B5C6N5 in Cm, monoclinic by r2SCAN+rVV10 -> D_calc 2.30 g cm⁻³, E_compound − E_competing phases 47 meV atom⁻¹, crystal binding energy relative to isolated atoms 7.19 eV per atom
CaPb3W4O16 in P-4, tetragonal by DD-r2SCANH with spin-orbit coupling -> calculated electronic band gap 4.97 eV
ordered SnSe0.5S0.5 in Pmc2_1, orthorhombic by r2SCAN+rVV10 -> D_calc 5.58 g cm⁻³, E_compound − E_competing phases 5 meV atom⁻¹, crystal binding energy relative to isolated atoms 3.67 eV per atom
CaGa2SiO6 in P21/c by r²SCAN -> net magnetic moment μ 0.00 μB per atom
Dy2NiSn6 in Cmmm, (041) surface, no spin by r²SCAN -> work function Φ 3.97 eV
Ba3ScNb3O12 in R-3m, rhombohedral, ion: Cu, by: interstitial, directions: 1 by HSE06 (on a learned potential's structures, which DFT didn't relax again where its forces were small, with any size correction from that potential's own relaxations, and in HSE06's lattice) -> copper interstitial migration energy along the most favorable pathway (HSE06) 3.76 eV
Sc3BO6 in Pnma by r2SCANh -> calculated electronic band gap 5.80 eV
Al4B6O15 in R3 by DD-RSH-CAM -> calculated electronic band gap 10.48 eV
CdBe3Se4 in P21, As on Se's site by r2SCAN+rVV10, against HSE06's band edges -> acceptor level position above Ev 1.00 eV, min(ET − EV, EC − ET) for the deepest defect level 1.00 eV, acceptor PL peak energy 2.40 eV, classical barrier for nonradiative carrier capture 4.27 eV
Fe2AsSe3 in P2_1/c, monoclinic by r²SCAN -> incompressibility 121 GPa
Co3Rh2Pd4 in Cm, double counting: fixed, kelvin: 600 by r2SCAN+DMFT at 600 K with a fixed double counting, paramagnetic -> Eg (DMFT, paramagnetic) 0.0 eV
MgSb2O6 (magnesium antimonate) in P321, trigonal, (30-32) facet by r2SCAN+rVV10 -> ionisation energy 6.82 eV